At the r2SCAN level, the (100) surface of Cs3NaTe4 (Immm) (8.6 Å film) shows a work function of 3.05 eV.
At the PBEsol level, the (100) surface plane of Ge₂TaZr₂ (P4/mbm, #127) (t_film = 3.5 Å) shows a work function of 4.00 eV.
At the HISS level, a slab model of the (010) surface of InPt₅ (roughly 8 Å in thickness, a {110} face of the cubic parent, outermost platinum substituted with gold) shows a work function of 4.97 eV.
At the PBEsol level, the (11-20) surface plane of CoCu₂Ni (P-6m2, #187) (t_film = 6.2 Å) shows a work function of 4.62 eV.